ωB97X-D3(BJ) run on transition state for gas-phase ligand exchange between ReCl5 and Al(CH3)3 to give Re(CH3)Cl4 and Al(CH3)2Cl, on the triplet potential energy surface, elementary step 2 of 2 finished: d(Re–Cl) for the bond broken by the reaction = 3.61 Å, Re-Cl Mayer bond order (bond broken by the reaction) = 0.10, d(Al–C) for the bond broken by the reaction = 2.79 Å, Al-C Mayer bond order (bond broken by the reaction) = 0.15, Re-C internuclear distance for the bond formed in going from reactants to products = 2.15 Å, Re–C Mayer BO (bond made in the reaction) = 0.93